Simulation summary

r2SCAN meta-GGA run on HfC (Fm-3m), B trapped at a vacancy of Hf, B next to 4 C, host C displaced off the lattice sites finished: nearest B–C separation = 1.64 Å, off-center displacement of B from the vacancy at the nearest ideal Hf site = 0.83 Å, d(B–nearest vacant C site) = 2.9 Å